{"formula": "β-CeZnPO", "xc": "MACE-MPA-0 (machine-learned potential)", "volume [Å³/atom]": 17.7}
{"formula": "tetragonal Y2BiO2", "sg": "I4/mmm", "xc": "DFT (r2SCAN)", "formation energy per atom [eV/atom]": -2.96}
{"formula": "Ru3AgCo3", "sg": "R3m", "case": "on the lattice of Ru3CuCo3", "xc": "DFT (r2SCAN)", "total magnetic moment per atom [μB per atom]": 1.02}
{"formula": "ScZn3AlO6", "sg": "R3m", "xc": "SevenNet-0 (machine-learned potential)", "lowest zone-centre optic mode frequency (negative when imaginary) [cm⁻¹]": 61.99}